First-principles data

With r2SCAN on HSE06 geometries, we obtain for La on Zr's site next to a vacancy of O in monoclinic ZrO2 (P21/c) (charge 0, spin 1/2, on the O site with 3 Zr at a mean 2.09 Å, about C1 symmetry, nucleus: Zr with 6 O at 2.07 to 2.17 Å, 3.6 Å from the atom with the most spin) (remark: hardly checked against measurements for such a metal; much of the isotropic part may be the PAW potential's error; the isotropic part is numerically unsure by about 3 MHz; the orbital term is left out, and may be large; the isotropic part lacks core polarization; in a test radical the isotropic part was over 25% off the all-electron value) a ⁹¹Zr Fermi contact term A_iso of -80.8 MHz.